Simulation summary

Within r2SCAN meta-GGA, orthorhombic Ga<sub>2</sub>MgGeN<sub>4</sub> (#31) (temperature: 300) is found to have a lattice thermal conductivity along the most conductive direction at room temperature (BTE, r2SCAN) of 96.45 W/m·K, an average LTC at room temperature excluding isotope scattering, from r2SCAN Boltzmann transport calculations of 99.58 W/m·K, a four-phonon contribution to the total scattering rate of heat-carrying phonons at room temperature (BTE, r2SCAN) of 2.7 %, a r2SCAN BTE mean free path Λ<sub>50</sub> at 50% thermal conductivity accumulation at room temperature of 450.2 nm, an a-axis lattice thermal conductivity at room temperature (r2SCAN, phonon BTE) of 91.84 W/m·K and a component of the lattice thermal conductivity tensor along b at room temperature (DFT-r2SCAN, BTE) of 89.20 W/m·K. tetragonal ThOTe (#129) (spin polarization neglected) was studied in r2SCAN meta-GGA, where its heat of formation equals -2.90 eV/atom. rock salt MgSe (#225) was studied in HSE06 hybrid DFT, where its computed band gap E<sub>g</sub> equals 2.68 eV. As measured, MgSe (zinc blende, F-43m) has a band gap of 4.05 eV (300 K). trigonal Ga<sub>2</sub>PtTe<sub>4</sub> (#164) was studied in HSE06+D3, where its volume equals 25.9 Å³ per atom. Within r2SCAN meta-GGA, BOF (Pca21) is found to have an electronic dielectric constant of 2.17, a lowest zone-center optical phonon frequency of 137 cm-1 and a highest optical phonon frequency for q → 0 including the nonanalytic term of 1415 cm-1. Within Meep, on r2SCAN with the gap of HSE06, orthorhombic CdBiO<sub>2</sub>Br (#62) is found to have an ER of the wire-grid polarizer (WGP) at 193 nm of 34.8 dB and an optical transmission through the wire-grid polarizer (WGP) at 193 nm of 25 %. Within r2SCAN+rVV10, monoclinic NbTlSe<sub>3</sub> (#14) is found to have a computed band gap E<sub>g</sub> of 0.38 eV. hexagonal BeLi<sub>6</sub>O<sub>4</sub> (#186) was studied in a learned potential, on a structure that the potential relaxed and DFT didn't, where its MLIP-relaxed volume (no DFT relaxation) equals 7.51 Å³ per atom, its energy of formation ΔE<sub>f</sub> from a machine-learned interatomic potential at the geometry optimized with that potential rather than DFT equals -2.269 eV/atom and its MLIP energy above competing phases (MLIP-relaxed structure, no DFT relaxation) equals 16 meV per atom. orthorhombic ZnRb<sub>2</sub>Br<sub>4</sub> (#62) was studied in r2SCAN+rVV10, where its computed band gap E<sub>g</sub> equals 4.29 eV. Within GGA-PBEsol, Y4NiRh2Pd (R-3m) is found to have a computed band gap E<sub>g</sub> of 0.00 eV. Within r2SCAN meta-GGA, the (110) surface of Li2BaSiS4 (I-42m) is found to have a surface energy per unit area of 0.52 J m-2. ZnGa2SnP4 (I-4) was studied in r2SCAN meta-GGA, where its bulk modulus B equals 81 GPa. Within r2SCAN meta-GGA, orthorhombic Nb<sub>2</sub>BN (#63) is found to have a heat of formation of -1.06 eV/atom. Within HSE06 hybrid DFT, cubic NOAsF<sub>6</sub> (#199) is found to have a computed direct band gap of 5.10 eV. tetragonal Sr<sub>2</sub>NaSbO (#123) was studied in r2SCAN+rVV10, where its net magnetization equals 0.00 μB per atom. Cu2MgO3 (Pmmn) was studied in HSE06 hybrid DFT, where its cutoff MFP giving half of the total lattice thermal conductivity at room temperature by the BTE with the HSE06 hybrid functional equals 95.2 nm and its four-phonon contribution to the total scattering rate of heat-carrying phonons at room temperature (HSE06) equals 6 %. Within Boltzmann equation in r2SCAN+U, with V's mass set to 24.3, orthorhombic VO (#59) (temperature: 300, mass of: V, mass: 24.3) (remark: without scattering by spins) is found to have a κ<sub>lat</sub>,b(300 K) from r²SCAN+U BTE calculations with the mass of one atomic species changed of 97.53 W/m·K and a κ<sub>ph</sub> ∥ c (300 K, phonon BTE, r2SCAN+U, mass of one atomic species changed) of 88.94 W/m·K. MoBO3 (R-3c) (temperature: 300) was studied in r2SCAN+U, where its r2SCAN+U BTE 4ph share of heat-carrying phonon scattering at room temperature equals 3.1 % and its Λ<sub>50</sub> (r2SCAN+U phonon BTE, 300 K) equals 94.1 nm. triclinic ordered GeSe<sub>0.875</sub>S<sub>0.125</sub> (#2) was studied in a fit to the RPA's screening (on r2SCAN's bands), where its inverse range of the dielectric screening equals 1.22 Å⁻¹. BiAsO4 (I41/a) (temperature: 900, bands: hse06, carriers: electrons, doping: 19) was studied in strained cells' levels (r2SCAN, without spin-orbit coupling), where its CBM deformation potential E<sub>def</sub> equals 6.6 eV. Within r2SCAN meta-GGA, triclinic WV<sub>4</sub>Cu<sub>3</sub>O<sub>16</sub> (#2) (temperature: 300) is found to have a four-phonon contribution to the total scattering rate of heat-carrying phonons at room temperature (BTE, r2SCAN) of 8.1 % and a r2SCAN BTE mean free path Λ<sub>50</sub> at 50% thermal conductivity accumulation at room temperature of 11.5 nm. rhombohedral GaBiSe<sub>2</sub> (#166) was studied in r2SCAN+rVV10, where its ħω_p,a equals 5.48 eV, its plasma frequency along the b axis equals 5.48 eV, its unscreened plasma frequency along c equals 1.02 eV and its max. eigenvalue of the ω<sub>p</sub> tensor equals 5.48 eV. Within DD-r2SCANH with spin-orbit coupling, rhombohedral TaK<sub>3</sub>SeS<sub>3</sub> (#160) is found to have a computed band gap E<sub>g</sub> of 4.37 eV. Within r2SCAN meta-GGA, monoclinic Al<sub>2</sub>La<sub>3</sub>I<sub>4</sub> (#11) is found to have a largest atomic magnetic moment of 0.41 μB, a volume magnetization μ<sub>0M</sub> of 0.05 T and a modulus of the electron spin polarization P(E<sub>F</sub>) of 12 %. Within r2SCAN+rVV10, tetragonal Zn<sub>2</sub>HgAg<sub>2</sub> (#139) is found to have a spin polarization of the current (negative for minority spin) of 0.00 %, a r.m.s. velocity on the Fermi surface of 12.96 10⁵ m/s, a min. plasma freq. over all directions of 8.10 eV, a bulk resistivity times mean free path, ρ<sub>0λ</sub> of 9.6 10⁻¹⁶ Ω m², a product of bulk resistivity and mean free path along the most favourable axis of 9.2 10⁻¹⁶ Ω m² and a resistivity–mean free path product along the least favorable axis of 10.5 10⁻¹⁶ Ω m². Within r2SCAN meta-GGA, Li2TiS3 (P-1) is found to have a bulk modulus B of 53 GPa. Within r2SCAN meta-GGA, a (01-12) slab of rhombohedral InAlB<sub>2</sub>O<sub>6</sub> (#148) is found to have a surface energy per unit area of 1.25 J m-2. Within HSE06 hybrid DFT, Au3TiTa3O11 (R-3c) is found to have a computed band gap E<sub>g</sub> of 1.81 eV. NaCl-type MgPo was studied in r2SCAN meta-GGA, where its bulk modulus B equals 43 GPa. Within r2SCAN+rVV10, the (10-12) surface of Sr4Be6AlSi (P-6m2) is found to have a surface energy per unit area of 0.56 J m-2. Within HSE06 hybrid DFT, Zn2In3VO9 (Cmcm) is found to have a volume of 11.8 Å³ per atom. CaCoN (P42/mmc) was studied in r2SCAN meta-GGA (remark: without scattering by spins), where its a-axis lattice thermal conductivity at room temperature (r2SCAN, phonon BTE) equals 29.19 W/m·K, its component of the lattice thermal conductivity tensor along b at room temperature (DFT-r2SCAN, BTE) equals 29.19 W/m·K, its lattice thermal conductivity κ<sub>L</sub> in the c direction at room temperature from the phonon BTE with the r2SCAN functional equals 7.47 W/m·K, its average LTC at room temperature excluding isotope scattering, from r2SCAN Boltzmann transport calculations equals 22.25 W/m·K and its lattice thermal conductivity along the most conductive direction at room temperature (BTE, r2SCAN) equals 29.19 W/m·K.